BaTe₂O₆ in Cmcm, (110) face, top layer O (out of BaO), then Te, 2 O, Ba (out of BaO) and 2 O, from the bulk band edges / HSE / ionization potential: 6.52 eV
KNbS₂ in P6₃/mmc, (10-10) face, top layer a half-occupied layer of KNb, then S, from the bulk band edges / r²SCAN / ionization potential: 2.58 eV
K₂NaAlP₂ in Ibam, (010) face, top layer K, then P, from the bulk band edges / HSE / ionization potential: 2.20 eV
Dy2Cu(SO4)2(TeO3)2 in P-1, (001) surface, ending in Dy over O, from the bulk band edges / r²SCAN (remark: 4f levels left out) / ionization potential: 6.63 eV
Cs₂KTiF₆ in Immm, (001) face, top layer KTiF₄, then F, from the bulk band edges / HSE / ionization potential: 3.82 eV
BiNiO₃ in P2₁/m, (110) face, top layer O, then Bi₂O, from the bulk band edges / HSE / ionization potential: 5.22 eV
Pr4N2Te3 in Pnma, (001) surface, ending in Te over Pr, from the bulk band edges / HSE (remark: 4f levels left out) / ionization potential: 4.42 eV
NiGeO₃ in R-3, (0001) face, top layer Ni, then 3 O, from the bulk band edges / HSE / ionization potential: 6.42 eV